Calculated properties

Crystal, System, Functional, Remark, Peak cross-section of the O K-edge absorption (1st of 2 peaks) [Mb], Peak cross-section of the O K-edge absorption (2nd of 2 peaks) [Mb]
amorphous InGaZnO4 of low density (5.53 g/cm³), "O atom (neighbours Ga at 1.85 Å (which has 4 O), Ga at 1.87 Å (4 O), Zn at 1.96 Å (4 O)), defect-free, quenched sample 4, 1 eV broadening, energy scale calibrated to ZnO's measured peak", r2SCAN with a full core hole, not checked against measurements; a learned potential made the glass, 1.09, 0.58